DFT results

When Sr/Zr co-doped zinc-blende GaN (4.17% Sr and 4.17% Zr, as fractions of cation sites) (fully relaxed, single Ga44Sr2Zr2N48 SQS) is calculated with PBEsol (remark: not checked against measurements), the lattice constant a is 4.558 Å. When Cd-doped layered hexagonal ZnO (25% of cation sites, layers held flat) (wz (0001) in-plane lattice, ε_∥ = 0%, 1 SQS, Zn36Cd12O48) is calculated with r²SCAN (remark: not checked against measurements), the lattice constant a is 3.330 Å and the lattice constant c is 4.995 Å. When (Be, Hf)-codoped AlN in the rocksalt structure (25% and 25% of cation sites, respectively) (fully relaxed, single Al24Be12Hf12N48 SQS) is calculated with r²SCAN (remark: not checked against measurements), the lattice constant a is 4.231 Å. We ran r²SCAN on planar-constrained hexagonal h-ZnO with 4.17% of the cations replaced by Na and 4.17% by Al (fully relaxed, single Zn44Na2Al2O48 SQS) (remark: not checked against measurements) and found that its lattice constant a is 3.425 Å and its lattice constant c is 4.447 Å. We ran LDA on cubic zinc-blende Zn0.67Mg0.33O with Sn substituted on 4.17% of the cation sites and 4.17% of the cation sites left vacant for charge compensation (fully relaxed, single Zn28Mg16Sn2O48 SQS) (remark: not checked against measurements) and found that its lattice constant a is 4.524 Å. When layered hexagonal (held flat) AlN with Mg on 25% of the cation sites and Hf on 25% of the cation sites, with the dopants confined to every second basal plane (Al24Mg12Hf12N48 supercell, zero stress) is calculated with r2SCAN+rVV10 (remark: not checked against measurements), the lattice constant a is 3.489 Å and the lattice constant c is 4.352 Å. As measured, NiAl3 (Pnma) has a = 6.61 Å (ε, oP16, on the paper's own axes). We ran r²SCAN on NiAl3 (nickel trialuminide) in Pnma, #62 (D0_11 structure, axes c < a < b) and found that its lattice constant a is 6.576 Å, its lattice constant b is 7.302 Å and its lattice constant c is 4.758 Å. When Sn-doped polar orthorhombic ZrO2 (Pca2₁) with Sn on 6.25% of cation sites ((111) layer biaxially strained by -2%, one Zr30Sn2O64 quasirandom cell, no configurational averaging) is calculated with LDA (remark: not checked against measurements), the lattice constant a is 5.172 Å, the lattice constant b is 4.976 Å and the lattice constant c is 4.997 Å. We ran PBEsol on a SrO/BaO superlattice (rock salt, (111) orientation) (alternating slabs of 3 and 1 cation planes, no applied stress, R-3m, pseudocubic basis (a ≤ b ≤ c)) (remark: not checked against measurements) and found that its lattice constant a is 5.217 Å, its lattice constant b is 5.217 Å, its lattice constant c is 5.217 Å, its volume per formula unit is 35.49 Å³ and its largest deviation of a cell angle from 90° is 0.2 degrees. We ran LDA on layered hexagonal (held flat) GaN with Be on 4.17% of the cation sites and Zr on 4.17% of the cation sites (stress-free, one quasi-random Ga44Be2Zr2N48 cell) (remark: not checked against measurements) and found that its lattice constant a is 3.276 Å and its lattice constant c is 4.692 Å. We ran PBEsol on polar orthorhombic (Pca21) Hf0.25Zr0.75O2 with Ga on 6.25% of the cation sites and compensating vacancies on 1.56% of the O sites (stress-free, one quasi-random Zr23Hf7Ga2O63 cell) (remark: not checked against measurements) and found that its lattice constant a is 5.241 Å, its lattice constant b is 5.033 Å and its lattice constant c is 5.061 Å. When Gd-doped layered hexagonal GaN (33.3% of cation sites, layers held flat) (wz (0001) in-plane lattice, ε_∥ = -3%, 1 SQS, Ga32Gd16N48) is calculated with PBEsol (remark: not checked against measurements), the lattice constant a is 3.303 Å and the lattice constant c is 5.966 Å. When planar-constrained hexagonal h-AlN with 8.33% of the cations replaced by Ga and 8.33% by Y (fully relaxed, single Al40Ga4Y4N48 SQS) is calculated with PBEsol (remark: not checked against measurements), the lattice constant a is 3.366 Å and the lattice constant c is 4.265 Å. We ran PBEsol on zinc blende Al0.75Sc0.25N with Zn on 4.17% of the cation sites and Si on 4.17% of the cation sites (stress-free, one quasi-random Al32Sc12Si2Zn2N48 cell) (remark: not checked against measurements) and found that its lattice constant a is 4.492 Å. When (Zn, Ge)-codoped GaN in the rocksalt structure (4.17% and 4.17% of cation sites, respectively) (fully relaxed, single Ga44Zn2Ge2N48 SQS) is calculated with LDA (remark: not checked against measurements), the lattice constant a is 4.185 Å. When zinc blende AlN with Ga on 4.17% of the cation sites and Gd on 4.17% of the cation sites (stress-free, one quasi-random Al44Ga2Gd2N48 cell) is calculated with PBEsol (remark: not checked against measurements), the lattice constant a is 4.419 Å.